Simulation summary

Crystal, Symmetry, System, Functional, Result
orthorhombic indium monosulfide, Pnnm, "Pd on the In site, substitution level 1/16", HSE06, total magnetization of the cell 0.992 μ_B; largest atomic spin magnetic moment 0.485 μ_B
Be4RbAs3, P4/mmm, "neutral Be-on-As antisite (8-fold site), 64-site supercell", HSE06, calculated width of the largest electronic gap close to E_F 0.693 eV; calculated gap between the highest occupied and lowest unoccupied levels 0.000 eV